O4S3TeZr4 (I4mm) | LDA (VWN) | effective mass of electrons: 0.39 mₑ
AlCaInSe4 (I-4), (100) biaxial strain, ε = -2% | B3PW91 | theoretical direct gap E_g,dir: 3.699 eV